Computed values

formula, space group, method, remark, result
Fr2NaDyI6, Fm-3m, r2SCAN+rVV10 shifted to the HSE06 gap, 4f levels left out, refractive index at long wavelengths 1.92; electronic permittivity 3.67; refractive index at 589 nm 1.98; Abbe number 21; onset of direct absorption at 1 per μm 4.40 eV; calculated onset above band gap 0.18 eV
Sr2HgAsP, Cmc21, r2SCAN+rVV10 shifted to the HSE06 gap, -, refractive index at long wavelengths 3.18; electronic permittivity 10.1; refractive index at 589 nm 3.63; birefringence at long wavelengths 0.141; birefringence at 589 nm 0.140; onset of direct absorption at 1 per μm 1.07 eV
Ca3SnBr8, R-3m, r2SCAN+rVV10 shifted to the HSE06 gap, -, refractive index at long wavelengths 1.93; electronic permittivity 3.73; refractive index at 589 nm 2.00; birefringence at long wavelengths 0.042; birefringence at 589 nm 0.047; Abbe number 18
BiAsSe3, R3m, r2SCAN+rVV10 shifted to the HSE06 gap, -, refractive index at long wavelengths 4.73; electronic permittivity 22.3; refractive index at 589 nm 6.32; birefringence at long wavelengths 0.334; birefringence at 589 nm 0.993; onset of direct absorption at 1 per μm 0.94 eV